First-principles data

compound	space group	functional	remark	enthalpy of formation [eV atom⁻¹]
MgZr2Au	P4mm, #99	rSCAN	doubtful: it includes the strain energy of another functional's geometry	-0.35
CuAl3N2S2	P-4m2, #115	GGA-PBEsol	-	-1.02
KBiSeTe	R3m, #160	LDA	-	-0.70
SiGe3C4	Pm, #6	rSCAN	doubtful: it includes the strain energy of another functional's geometry	0.88
Ta4Rh3Au	I4/mmm, #139	PET-OMat-S (machine-learned potential)	-	-0.36
HfZrRu2Bi2	P-4m2, #115	WC	doubtful: it includes the strain energy of another functional's geometry	-0.27
Co4PtNi	P6/mmm, #191	MS-B86bl	doubtful: it includes the strain energy of another functional's geometry	-0.07
TiNbMg	Imm2, #44	r²SCAN	-	0.18
lithium gallate (LiGaO2)	R-3m, #166	HSE	-	-1.90
HfNbCN	R3m, #160	GAM	-	-0.48
CuHg2AlS4	I-4, #82	HSE	doubtful: it includes the strain energy of another functional's geometry	-0.61
TaNbCSe2	C2/m, #12	rVV10	-	-0.75